DFT results

1. a-HfO2 with a surface OH coverage of 6.7 per nm², hexamethyldisilazane adsorbed, slab cell with a surface area of 1.19 nm²: optB88-vdW//r²SCAN+rVV10 (remark: not checked against measurements; one patch of a glass that a learned potential made) molecular ΔE_ads (negative for binding) -1.21 eV
2. bare W(110) slab, HfCl4 adsorbed on a full inhibitor layer of C6H6 (bound by C6H6 → C6H5* + ½ H2; 2.7 per nm²), slab cell with a surface area of 1.48 nm²: rev-vdW-DF2//r²SCAN+rVV10 (remark: not checked against measurements) molecular ΔE_ads (negative for binding) -0.52 eV
3. amorphous Si3N4 with 4.3 NH2 and 4.3 NH per nm², RuO4 adsorbed on a full inhibitor layer of octylphosphonic acid (bound by OctPO3H2 + NH2* → PC8H18O3* + NH3; 4.3 per nm²), less one molecule per cell,, 1.16 nm² cell: rev-vdW-DF2//r²SCAN+rVV10 (remark: not checked against measurements; one patch of a glass that a learned potential made; the reference layer relaxed to a lower form; the slab has a lower form) molecular ΔE_ads (negative for binding) -0.30 eV
4. a-SiO2 with a surface OH coverage of 4.1 per nm², tetrakis(dimethylamido)hafnium adsorbed on a full inhibitor layer of trimethoxy(phenyl)silane (bound by SiPh(OMe)3 + H* → SiC8H11O2* + CH4O; 2.1 per nm²), slab cell with a surface area of 1.45 nm²: rev-vdW-DF2//r²SCAN+rVV10 (remark: not checked against measurements; one patch of a glass that a learned potential made; the slab has a lower form) molecular ΔE_ads (negative for binding) -0.78 eV